First-principles data

PtAu2ZrO5 (Pmn21); DFT (r2SCAN); heat of formation: -1.41 eV per atom
lithium silver vanadium oxide (Li₂AgVO₄) (#31), (010) surface plane; DFT (r2SCAN); valence band maximum below the vacuum level: 5.30 eV
Y2Cr3Si4 (Cmcm); DFT (r2SCAN); density: 4.77 g/cm³; E_compound − E_competing phases: 8 meV/atom; cohesive energy per atom: 4.73 eV per atom; Fermi-level density of states: 0.29 per eV per atom
calcium gold gallium oxide (CaAuGaO₄) (#14); DFT (r2SCAN); density: 7.07 g/cm³; E_compound − E_competing phases: 85 meV/atom; cohesive energy per atom: 4.58 eV per atom
intermetallic MnFeAl₄ (#123); r2SCAN+DMFT at 600 K with a fixed double counting, paramagnetic; DMFT-calculated electronic gap of the paramagnet: 0.0 eV; largest single-axis instantaneous local moment from dynamical mean-field theory: 2.16 μB; local magnetic moment at long times in dynamical mean-field theory: 1.18 μB
rutile-type CaCl₂; the RPA on formation and cohesion (on r2SCAN's orbitals); ACFDT-RPA formation energy: -2.72 eV per atom; cohesive energy E_coh from ACFDT-RPA: 4.02 eV per atom [experiment: CaCl2 (Pnnm): cohesive energy 296 kcal/mol; CaCl2 (hydrophilite, Pnnm): formation enthalpy -795.8 kJ/mol (298.15 K)]
V3Sn (Pm-3n), (310) surface; DFT (r2SCAN); work function φ: 3.99 eV
K2NiAs2 (Cmcm); an optimally tuned hybrid (PBE-based); tuned percentage of short-range HF exchange: 9.3 %; mean-square spread of the Wannier orbital chosen for optimal tuning: 1.08 Å²
rubidium lithium gallium telluride (RbLiGa₂Te₄) (#144); hybrid DFT (HSE06); volume: 33.8 A^3/atom
intermetallic TaMn (#221); DFT-PBEsol; density: 14.14 g/cm³; E_compound − E_competing phases: -46 meV/atom; Fermi-level density of states: 0.25 per eV per atom
TeSeO₄ (#46), (100) surface plane; DFT (r2SCAN); E_surf: 0.41 J m-2
intermetallic CsNaAu₂ (#166); r2SCAN+rVV10; heat of formation: -0.25 eV per atom